Computed values

When Na2LiAuSe2 [Ibam] is calculated with DFT-r2SCAN, the mean atomic volume is 23.5 Å^3/atom.

We ran r2SCAN+U on K2Cu2IrO6 [R-3m] and found that its R(450 nm) is 37 %, its R(550 nm) is 34 %, its R(633 nm) is 43 % and its R(650 nm) is 45 %.

When lead monoselenide [P63/mmc] is calculated with r2SCAN+rVV10, the me* (∥ ab) is 1.4 m0 and the c-axis electron effective mass is 0.10 m0. Experiment gives PbSe (Fm-3m) an electron mass of 0.07 m_e (300 K).

When BaSnS3 [Pnma] is calculated with r2SCAN+rVV10, the K0 is 56 GPa.